Computed values

| Compound | Space group | lab value | Method | ΔEf [eV atom⁻¹] |
|---|---|---|---|---|
| In2PAs | P-4m2 | - | AM05 | -0.21 |
| Al2O6PbSr | R32 | - | PBEsol | -2.41 |
| CaSn2Sb2 | P-3m1 | - | PET-OMAD-S (machine-learned potential) | -0.28 |
| ordered PbS0.5Se0.5 | Amm2 | - | rev-vdW-DF2 | -0.57 |
| ordered GeS0.25Se0.625Te0.125 | Pm | - | rev-vdW-DF2 | -0.25 |
| ClLiO3 | P2_1/m | ClLiO3 (phase not stated): formation enthalpy = -369 kJ/mol, or -0.7649 eV/atom (298 K) | MACE-MPA-0 (machine-learned potential) | -0.81 |
| ZrGeO4 | Cmmm | - | PBEsol | -2.56 |
| ordered Hf0.5Zr0.5S2 | Pc | - | PBEsol | -1.53 |